Computed values

K$_2$ZrPoO$_6$ (space group Fm-3m) by HSE06 → calculated E$_g$^dir 2.321 eV
Sc$_2$Te$_3$ (space group Fddd), +1% isotropic strain within the (100) plane by vdW-DF2 → calculated E$_g$^dir 0.313 eV
Ga$_4$AlN$_2$As$_3$ (space group R3m), pressurized to 10 GPa by r2SCAN → density of electronic states g(E) within roughly 0.2 eV on either side of the Fermi level 0.054 states/eV per atom
Mn$_3$AsCl$_2$Br (space group Pm) by PBEsol → density of electronic states g(E) within roughly 0.2 eV on either side of the Fermi level 0.667 states/eV per atom, spin polarization ratio near the Fermi energy -88.67 %, max. atomic spin moment m$_s$ 4.302 Bohr magnetons
Ba$_2$Bi$_2$O$_5$ (space group Ima2) by DD-r2SCANH → calculated E$_g$^dir 2.981 eV
Sc$_3$HfN$_4$ (space group Cmmm), uniaxial ε_[001] = -3%, ε$_⊥$ = 0 by optB88-vdW → calculated VBM–CBM gap 0.00 eV
Al5N3PAs (space group Imm2) by OFR2 → density of electronic states g(E) within roughly 0.2 eV on either side of the Fermi level 0.036 states/eV per atom
Ca$_2$MnS$_3$ (space group C2/m), pressurized to 6 GPa by PET-OMat-S (machine-learned potential) → volume 19.6 Å3/atom
Pd$_2$GeS$_6$ (space group C2/m) by HSE06+D3(BJ) → calculated VBM–CBM gap 1.04 eV
Hf$_2$Zr$_2$CN$_3$ (space group P3m1) by r2SCAN+rVV10 → density of electronic states g(E) within roughly 0.2 eV on either side of the Fermi level 0.245 states/eV per atom
Ag12In3Sn (space group Im-3m) by PBEsol → calculated VBM–CBM gap 0.00 eV
Mn$_3$Al$_3$SiGe$_2$ (space group Amm2) by PBEsol+DMFT → max. long-lived d moment (PM state) 0.113 Bohr magnetons, largest unscreened (instantaneous) d-shell local moment 1.810 Bohr magnetons
PbRuO3 (space group Pnma), at 8 GPa by PBEsol+DMFT → calculated VBM–CBM gap 0.00 eV
SrCr2O5 (space group P21/m) by TASK → magnetic moment 0.00 μB/atom
MoRu$_2$Ni (space group P4/mmm) by PBEsol (remark: without LO-TO splitting) → top zone-centre optical mode 225 cm⁻¹
Ba$_2$Ag$_2$ZrSe$_4$S (space group Cm) by MS0 → heat of formation -1.38 eV per atom